Computed values

## (2×2)-O_fcc/Ir(111) at θ_O = 0.25, O atom (bonded to C; O-C 1.18 Å; one of 2 alike) of intact adsorbed dicobalt hexacarbonyl tert-butylacetylene, coverage 0.98 per nm²
r2SCAN ΔSCF on r2SCAN+rVV10 geometries results
remark: its lab check passed, but had no case like this; at best metastable, as a reacted form is lower
O 1s binding energy (referenced to the Fermi level, calibrated to one measured line): 531.10 eV

## amorphous HfO2 with 6.7 OH groups/nm², surface O atom (bonded to 3 Hf; 3.9 Å below the adsorbate-free surface's top heavy atom) beside intact adsorbed NbCl5, coverage 0.84 per nm²
r2SCAN ΔSCF on r2SCAN+rVV10 geometries results
remark: its lab check passed, but had no case like this; one small patch, and a learned potential made the glass; a bond of the surface opens
EB(O 1s) (adsorbate-free surface E_vac = 0, calibrated to one experimental line): 534.18 eV
O 1s binding energy shift relative to the substrate peak: -0.16 eV
initial-state contribution to the O 1s core-level shift relative to the substrate peak: -0.22 eV
O 1s final-state shift vs. the substrate line: 0.06 eV

## hydroxylated anatase TiO2(001) slab with 4.7 terminally bound OH per nm² of surface, O atom (bonded to H and O; donating an H bond to O) of intact adsorbed H2O2, coverage 0.78 per nm²
r2SCAN ΔSCF on r2SCAN+rVV10 geometries results
remark: the real surface's full reconstruction is left out; less sure, as electrons probably drifted into a level that the hole pulls down
EB(O 1s) (adsorbate-free surface E_vac = 0, calibrated to one experimental line): 539.34 eV
O 1s binding energy shift relative to the substrate peak: 3.69 eV
O 1s final-state shift vs. the substrate line: 1.90 eV

## bare α-quartz SiO2(0001), closed by siloxane bridges, surface O atom (bonded to Si, and to Hf of the adsorbate; 0.1 Å above the adsorbate-free surface's top heavy atom) beside the adsorbed product of the step HfCl4 → HfCl3* + Cl*, coverage 0.70 per nm²
PBEsol ΔSCF on r2SCAN+rVV10 geometries results
remark: its lab check passed, but had no case like this; the product may have lower forms
EB(O 1s) (adsorbate-free surface E_vac = 0, calibrated to one experimental line): 536.85 eV
O 1s binding energy shift relative to the substrate peak: -1.44 eV

## orthorhombic Hf0.5Zr0.5O2 slab between the (111) surfaces of two TiN electrodes, with a further 5.6 O atoms per square nanometre, O atom (bonded to 2 Ti at 2.02 Å and 2 Zr at 2.08 to 2.80 Å; 2.3 Å from the defect's centre; 1.4 Å outside the electrode's outer plane that the polarization points away from) at interstitial F (2.1 Å into the orthorhombic Hf0.5Zr0.5O2 from the electrode's outer plane that the polarization points away from) in a stack
PBEsol ΔSCF on r2SCAN geometries results
remark: atoms' shifts narrowly missed their lab check; one small model of the interface; the oxide has a head-to-head domain wall; the oxide's binding energies are probably too high
O 1s BE (vs. EF, calibrated to one measured line): 530.53 eV

## hydroxylated α-Al2O3(0001) surface with 5.1 terminal and 5.1 bridging OH groups per nm², surface O atom (bonded to 3 Al; accepting an H bond from O; 2.3 Å below the adsorbate-free surface's top heavy atom) beside intact adsorbed acetic acid, coverage 0.73 per nm²
r2SCAN ΔSCF on r2SCAN+rVV10 geometries results
remark: a bond of the surface opens
EB(O 1s) (adsorbate-free surface E_vac = 0, calibrated to one experimental line): 536.40 eV
O 1s binding energy shift relative to the substrate peak: -0.12 eV
initial-state contribution to the O 1s core-level shift relative to the substrate peak: -0.30 eV
O 1s final-state shift vs. the substrate line: 0.18 eV

## Ge(100)-(2×1), with one OH and one H on each dimer, and every OH on the same side of the row, surface O atom (bonded to H and Ge, and to Ga of the adsorbate; 0.1 Å below the adsorbate-free surface's top heavy atom) beside the adsorbed product of the step O-H* + GaMe3 → O-GaMe2* + CH4, coverage 0.78 per nm²
r2SCAN ΔSCF on r2SCAN+rVV10 geometries results
remark: its lab check passed, but had no case like this; the product may have lower forms
EB(O 1s) (adsorbate-free surface E_vac = 0, calibrated to one experimental line): 536.91 eV

## bare wurtzite ZnO(10-10) surface, surface O atom (bonded to 2 Zn, and to W of the adsorbate; level with the adsorbate-free surface's top heavy atom) beside the adsorbed product of the step WF5* → WF4* + F* (earlier: WF6 dissociates at its bond to F), coverage 0.75 per nm²
r2SCAN ΔSCF on r2SCAN+rVV10 geometries results
remark: its lab check passed, but had no case like this; the product may have lower forms; less sure, as electrons probably drifted into a level that the hole pulls down
EB(O 1s) (adsorbate-free surface E_vac = 0, calibrated to one experimental line): 536.53 eV
O 1s binding energy shift relative to the substrate peak: 1.06 eV
O 1s final-state shift vs. the substrate line: 0.29 eV

## (010)-oriented monoclinic ZrO2 between two (001)-oriented TiN electrodes with O added at an areal density of 5.5 nm⁻², O atom (bonded to 1 Ti at 1.95 Å and 2 Zr at 1.99 to 2.49 Å; 2.8 Å from the defect's centre; 2.0 Å into the monoclinic ZrO2(010) from the electrode's outer plane) at F on N's site (in the electrode's outer plane) in a stack
LAK ΔSCF on r2SCAN geometries results
remark: atoms' shifts narrowly missed their lab check; one small model of the interface; the oxide's binding energies are probably too high
O 1s BE (vs. EF, calibrated to one measured line): 529.64 eV

## bare monoclinic ZrO2(-111), surface O atom (bonded to 2 Zr, and to Si of the adsorbate; 0.1 Å above the adsorbate-free surface's top heavy atom) beside reacted SiMeCl3 (split into CH3Cl2Si (on O and Zr) and Cl (on Zr)), coverage 0.75 per nm²
HSE06 ΔSCF on r2SCAN+rVV10 geometries results
remark: its lab check passed, but had no case like this; other products may be lower
EB(O 1s) (adsorbate-free surface E_vac = 0, calibrated to one experimental line): 536.59 eV
O 1s binding energy shift relative to the substrate peak: 1.41 eV

## bare Co(0001), O atom (bonded to C, and to 3 Co of the surface) of intact adsorbed CF3COOH, coverage 1.19 per nm²
r2SCAN ΔSCF on r2SCAN+rVV10 geometries results
remark: its lab check passed, but had no case like this
O 1s binding energy (referenced to the Fermi level, calibrated to one measured line): 531.08 eV

## hydroxylated bixbyite In2O3(111) surface with 3.4 bridging OH groups per nm², O atom (in C5HF6O2; bonded to C, and to In of the surface; accepting an H bond from O; one of 2 alike) of reacted hexafluoroacetylacetone (enol) (split into C5HF6O2 (on In) and H (on O)), coverage 0.56 per nm²
PBEsol ΔSCF on r2SCAN+rVV10 geometries results
remark: its lab check passed, but had no case like this; other products may be lower
EB(O 1s) (adsorbate-free surface E_vac = 0, calibrated to one experimental line): 536.36 eV
O 1s binding energy shift relative to the substrate peak: 2.30 eV